DFT results

| compound | symmetry | theory | remark | formation energy [eV per atom] |
|---|---|---|---|---|
| Ga3AlSbAs3 | Cm | PBE+D3(BJ) | doubtful: it includes the strain energy of another functional's geometry | -0.25 |